Computed values

Crystal & System & Functional & Remark & Result \\
\hline
gaseous Pt(CO)2(NMe3) & name: dicarbonyl(trimethylamine)platinum & binary-encounter-Bethe (BEB) theory on G0W0 levels//ωB97X-D3(BJ) & not checked against measurements & total cross section for ionization by electron impact at 10 eV 0.918 Å²; total cross section for ionization by electron impact at 12 eV 2.25 Å²; total cross section for ionization by electron impact at 15 eV 4.38 Å²; total cross section for ionization by electron impact at 20 eV 9.51 Å²; total cross section for ionization by electron impact at 30 eV 17.2 Å²; total cross section for ionization by electron impact at 50 eV 23.7 Å² \\
gaseous FeCpCl & name: chloro(cyclopentadienyl)iron & binary-encounter-Bethe (BEB) theory on Hartree-Fock orbitals with an ωB97M-V threshold & not checked against measurements & total cross section for ionization by electron impact at 10 eV 0.226 Å² \\
gaseous SiF(NHMe) & name: fluoro(methylamido)silicon & binary-encounter-Bethe (BEB) theory on G0W0 levels//ωB97X-D3(BJ) & not checked against measurements & total cross section for ionization by electron impact at 10 eV 0.0616 Å²; total cross section for ionization by electron impact at 12 eV 0.583 Å²; total cross section for ionization by electron impact at 15 eV 1.42 Å²; total cross section for ionization by electron impact at 20 eV 3.40 Å²; total cross section for ionization by electron impact at 30 eV 6.41 Å²; total cross section for ionization by electron impact at 50 eV 8.98 Å² \\
gaseous InCl2(OH2) & name: aquadichloroindium & binary-encounter-Bethe (BEB) theory on G0W0 levels//ωB97X-D3(BJ) & not checked against measurements & total cross section for ionization by electron impact at 10 eV 0.135 Å²; total cross section for ionization by electron impact at 12 eV 0.632 Å²; total cross section for ionization by electron impact at 15 eV 2.63 Å²; total cross section for ionization by electron impact at 20 eV 5.69 Å²; total cross section for ionization by electron impact at 30 eV 9.72 Å²; total cross section for ionization by electron impact at 50 eV 13.1 Å² \\
gaseous MoF3 & name: molybdenum trifluoride & binary-encounter-Bethe (BEB) theory on G0W0 levels//ωB97X-D3(BJ) & not checked against measurements & total cross section for ionization by electron impact at 10 eV 0.00708 Å²; total cross section for ionization by electron impact at 12 eV 0.262 Å²; total cross section for ionization by electron impact at 15 eV 0.642 Å²; total cross section for ionization by electron impact at 20 eV 2.10 Å²; total cross section for ionization by electron impact at 30 eV 4.54 Å²; total cross section for ionization by electron impact at 50 eV 6.93 Å² \\
gaseous AlClI & name: chloroiodoaluminium & binary-encounter-Bethe (BEB) theory on G0W0 levels//ωB97X-D3(BJ) & not checked against measurements & total cross section for ionization by electron impact at 10 eV 0.206 Å²; total cross section for ionization by electron impact at 12 eV 1.14 Å²; total cross section for ionization by electron impact at 15 eV 3.38 Å²; total cross section for ionization by electron impact at 20 eV 6.60 Å²; total cross section for ionization by electron impact at 30 eV 10.2 Å²; total cross section for ionization by electron impact at 50 eV 12.2 Å² \\
gaseous Te(OH)2 & name: dihydroxotellurium & binary-encounter-Bethe (BEB) theory on G0W0 levels//ωB97X-D3(BJ) & not checked against measurements & total cross section for ionization by electron impact at 10 eV 0.413 Å²; total cross section for ionization by electron impact at 12 eV 0.939 Å²; total cross section for ionization by electron impact at 15 eV 2.06 Å²; total cross section for ionization by electron impact at 20 eV 3.96 Å²; total cross section for ionization by electron impact at 30 eV 6.57 Å²; total cross section for ionization by electron impact at 50 eV 8.65 Å² \\
gaseous Pd(CO)2 & name: dicarbonylpalladium & binary-encounter-Bethe (BEB) theory on G0W0 levels//ωB97X-D3(BJ) & not checked against measurements & total cross section for ionization by electron impact at 10 eV 0.385 Å²; total cross section for ionization by electron impact at 12 eV 1.32 Å²; total cross section for ionization by electron impact at 15 eV 2.59 Å²; total cross section for ionization by electron impact at 20 eV 4.86 Å²; total cross section for ionization by electron impact at 30 eV 8.50 Å²; total cross section for ionization by electron impact at 50 eV 11.7 Å² \\
gaseous RuF(CO)2 & name: dicarbonylfluororuthenium & binary-encounter-Bethe (BEB) theory on G0W0 levels//ωB97X-D3(BJ) & not checked against measurements & total cross section for ionization by electron impact at 10 eV 0.00943 Å²; total cross section for ionization by electron impact at 12 eV 0.482 Å²; total cross section for ionization by electron impact at 15 eV 1.45 Å²; total cross section for ionization by electron impact at 20 eV 3.68 Å²; total cross section for ionization by electron impact at 30 eV 7.50 Å²; total cross section for ionization by electron impact at 50 eV 11.0 Å² \\
gaseous Ge(OH)(Me-amd) & name: (N,N'-dimethylacetamidinato)(hydroxo)germanium & binary-encounter-Bethe (BEB) theory on G0W0 levels//ωB97X-D3(BJ) & not checked against measurements & total cross section for ionization by electron impact at 10 eV 0.569 Å²; total cross section for ionization by electron impact at 12 eV 1.54 Å²; total cross section for ionization by electron impact at 15 eV 3.55 Å²; total cross section for ionization by electron impact at 20 eV 8.06 Å²; total cross section for ionization by electron impact at 30 eV 14.6 Å²; total cross section for ionization by electron impact at 50 eV 20.0 Å² \\
gaseous As(NHMe)3 & name: tris(methylamino)arsine & binary-encounter-Bethe (BEB) theory on G0W0 levels//ωB97X-D3(BJ) & not checked against measurements & total cross section for ionization by electron impact at 10 eV 0.527 Å²; total cross section for ionization by electron impact at 12 eV 1.60 Å²; total cross section for ionization by electron impact at 15 eV 3.75 Å²; total cross section for ionization by electron impact at 20 eV 8.43 Å²; total cross section for ionization by electron impact at 30 eV 15.1 Å²; total cross section for ionization by electron impact at 50 eV 20.5 Å² \\
gaseous Co(acac)2 & name: bis(acetylacetonato)cobalt & binary-encounter-Bethe (BEB) theory on G0W0 levels//ωB97X-D3(BJ) & not checked against measurements & total cross section for ionization by electron impact at 10 eV 0.501 Å²; total cross section for ionization by electron impact at 12 eV 1.62 Å²; total cross section for ionization by electron impact at 15 eV 4.34 Å²; total cross section for ionization by electron impact at 20 eV 11.3 Å²; total cross section for ionization by electron impact at 30 eV 22.0 Å²; total cross section for ionization by electron impact at 50 eV 31.8 Å² \\